## wurtzite CoO(0001) with 5.7 bridging OH per nm² (a model of cobalt's native oxide) versus methylated amorphous SiO2 (a model of SiOCH), with 2.8 Si-CH3 and 1.4 OH per nm², initial uptake of bis(ethylcyclopentadienyl)ruthenium after the inhibitor acetic acid (100 Pa; a full layer wherever it stays), 10 Pa precursor partial pressure
transition-state theory on HSE06-D3(BJ)//r²SCAN+rVV10 (no better than guessing on published processes) results
remark: r2SCAN+rVV10 missed its lab check on sticking probabilities; first steps on ideal surfaces, not a film's selectivity; one patch of a glass that a learned potential made; the limits are for a further step that takes 1 s or no time; the slab may have a lower form; this approach missed its lab check on selectivity; uptake on oxidised Co is rough
lower limit of log10(uptake rate on oxidized Co / uptake rate on SiOCH) at 150 °C: -15.1
lower limit of log10(uptake rate on oxidized Co / uptake rate on SiOCH) at 250 °C: -15.7
lower limit of log10(uptake rate on oxidized Co / uptake rate on SiOCH) at 350 °C: -15.9
upper limit of log10 of the uptake rate on oxidised Co over that on SiOCH at 150 °C: -2.9
upper limit of log10 of the uptake rate on oxidised Co over that on SiOCH at 250 °C: -3.3
upper limit of log10 of the uptake rate on oxidised Co over that on SiOCH at 350 °C: -3.4